Computed values

scalar-relativistic r²SCAN run on Co–Os pair (neutral atoms, isolated), spin treatment: unrestricted, state: lowest found finished: expectation value of S² (0.35 Å apart) = 0.75, expectation value of S² (0.4 Å apart) = 0.75, expectation value of S² (0.45 Å apart) = 3.76, expectation value of S² (0.5 Å apart) = 3.76, expectation value of S² (0.6 Å apart) = 3.76, expectation value of S² (0.7 Å apart) = 3.84
scalar-relativistic r²SCAN run on an isolated pair of neutral Ar and Sr atoms, lowest electronic state found, spin-unrestricted finished: expectation value of S² (2 Å apart) = 0.00, expectation value of S² (2.2 Å apart) = 0.00, expectation value of S² (2.4 Å apart) = 0.00, expectation value of S² (2.6 Å apart) = 0.00, expectation value of S² (2.8 Å apart) = 0.00, expectation value of S² (3 Å apart) = 0.00
scalar-relativistic r²SCAN run on an isolated pair of neutral Co and Kr atoms, lowest electronic state found, spin-unrestricted finished: expectation value of S² (2 Å apart) = 3.76, expectation value of S² (2.2 Å apart) = 3.76, expectation value of S² (2.4 Å apart) = 3.76, expectation value of S² (2.6 Å apart) = 3.76, expectation value of S² (2.8 Å apart) = 3.76
scalar-relativistic r²SCAN run on homonuclear pair of neutral hydrogen atoms in isolation, spin treatment: unrestricted, state: lowest found finished: expectation value of S² (0.05 Å apart) = 0.00, expectation value of S² (0.07 Å apart) = 0.00, expectation value of S² (0.1 Å apart) = 0.00, expectation value of S² (0.125 Å apart) = 0.00, expectation value of S² (0.15 Å apart) = 0.00, expectation value of S² (0.2 Å apart) = 0.00